compound	space group	theory	calculated E_gap [eV]
triclinic C8H6N2O2Se4	P-1, triclinic	RS-DDH	1.54